Compound	Case	Theory	Remark	⁶⁷Zn quadrupolar coupling constant C_Q [MHz]
a-InGaZnO4 cooled at a rate of 270 × 10¹² K/s	Zn atom (bonded to 4 O; 3.85 Å from the defect) at an O vacancy (charge +2; the missing O was bonded to 1 In, 1 Ga and 2 Zn; nearest metals In at 2.2 Å, Ga at 2.4 Å, Zn at 2.4 Å, Zn at 2.5 Å and In at 3.6 Å)	HSE06 on r²SCAN geometries	such values missed their lab check; a learned potential made the glass	24.4